Computed values

zincblende AlAs, Hf(Al) center, defect charge of +1; PBEsol; radial distance R of the 4 nearest As atoms from Hf: 2.56 Å; Hf–As bond-stretching stiffness for each of the 4 As atoms closest to Hf: 8.5 eV/Å²
ZB InAs, Hf(In) center, defect charge of +1; PBEsol; radial distance R of the 4 nearest As atoms from Hf: 2.59 Å